Within DFT (LDA), Ba3SrN4Cl2 (P1) is found to have a density of states within about 0.2 eV of the Fermi level of 0.444 states/eV per atom.